| Compound | Space group | Case | Theory | Remark | Density of states within about 0.2 eV of the Fermi level [states/eV per atom] |
|---|---|---|---|---|---|
| CaNi3B | P4mm | on the lattice of CaPt3B | LDA (VWN) | doubtful: a control may not isolate what it is meant to, or may not be quite as described | 0.625 |